1. MgNb2Ni3Sb4 in I-42d: HSE06 hybrid DFT calculated band gap 0.00 eV
2. Pt7Te2Se6 in P-3m1: rev-vdW-DF2 total magnetic moment per atom 0.00 Bohr magnetons per atom
3. Cu9Zn5 in R-3m, start: r²SCAN: G0W0@r2SCAN G0W0 quasiparticle lifetime of electrons 2 eV above the Fermi level 14.2 fs, electron inelastic mean free path λ at 2 eV in the G0W0 approximation 15.5 nm, quasihole lifetime at 2 eV from one-shot GW 21.2 fs, G0W0 hole inelastic mean free path at 2 eV 4.8 nm, electron inelastic mean free path λ at 5 eV in the G0W0 approximation 4.0 nm
4. FeB-type MnB in Pnma, (210) slab: r2SCAN meta-GGA work function Φ 4.89 eV
5. RhIrSe3 in Pca21: r2SCAN+rVV10 ΔHf -0.43 eV per atom
6. ordered CdSnSb1.5As0.5 in C2: HSE06 hybrid DFT Nv*K* (electrons, HSE06) 0.7, HSE06 electron effective mass along the lightest direction 0.02 m_0, me* (HSE06, heaviest direction) 0.03 m_0, minimum vertical separation between the two lowest conduction bands near the CBM (HSE06) 1.13 eV, assured electron Fermi-surface complexity factor Nv*K* at the HSE06 level 0.7, assured electron density-of-states effective mass (HSE06) 0.02 m_0
7. CoZn3 in I4/mmm: r2SCAN meta-GGA calculated band gap 0.00 eV
8. Be2Ge3O8 in Pmn21: r2SCAN meta-GGA ΔHf -2.12 eV per atom
9. Sr2CdTeO6 in P21/c: r2SCAN meta-GGA ΔHf -2.19 eV per atom
10. HAsTeO5 in P21/c: the Bethe-Salpeter equation (on r2SCAN's bands) Eb^BSE (lowest singlet exciton) 0.726 eV, singlet–triplet energy gap ΔEST 563.3 meV, first bright exciton's oscillator strength in its most strongly absorbed polarisation 3.7 per nm³, total oscillator strength of the lowest bright exciton 1.24 per nm³, splitting between the lowest singlet and the first non-dark singlet 0.000 meV, first bright exciton energy above S1 0.000 meV
11. SrPa2B2O8 in R-3m: r2SCAN+rVV10 V/N 10.6 Å3/atom
12. Ba2Si3O6(TeO3)2 in P213: r2SCAN meta-GGA volumetric mass density 4.85 g cm⁻³, energy relative to competing phases 69 meV per atom, E_coh 5.46 eV per atom